First-principles data

compound  space group  method  remark  energy of mixing from CsPbCl3 and CsPbI3 in the Pm-3m structure [meV/atom]
CsPbI2Cl  P4/mmm  PBE  doubtful: the cell and its end members may not have kept one structure  5.841